Simulation summary

NaLiGaH2 (I4mm), substitutional Zn impurity at the Ga site (Zn(Ga)), 1 in 5 by GGA-PBE => energy of substitution 0.2 eV
B1 lithium chloride, substitutional Mg impurity at the Li site (Mg(Li)), 1 in 27 by SevenNet-l3i5 (machine-learned potential) => energy of substitution -0.1 eV
Hf5GaSn3 (P6_3/mcm), substitutional Ti impurity at the Hf site (Ti(Hf)) (8-fold site), 1 in 20 by MACE-MPA-0 (machine-learned potential) => energy of substitution 0.0 eV
HgZnS2 (P3m1), Ga substituting for Zn, 1 in 9 by BLYP+D3 (remark: doubtful: it includes the strain energy of another functional's geometry) => energy of substitution 0.6 eV
fergusonite yttrium niobate, substitutional Ta impurity at the Nb site (Ta(Nb)), 1 in 4 by r²SCAN => energy of substitution -0.4 eV
Ta3TiC4 (P4/mmm), substitutional Mg impurity at the Ti site (Mg(Ti)), 1 in 4 by GGA-PBEsol => energy of substitution 2.9 eV
Al6PAs5 (Pm), substitutional Zn impurity at the Al site (Zn(Al)) (site 5 of 6), 1 in 12 by PET-OMAD-S (machine-learned potential) => energy of substitution 1.0 eV
Fe6PtPd (P4/mmm), substitutional Ni impurity at the Pt site (Ni(Pt)), 1 in 4 by GGA-PBE => energy of substitution 0.6 eV